DFT results

* ordered In0.25Ga0.75Se in P3m1: r2SCAN+rVV10 energy of formation -0.65 eV per atom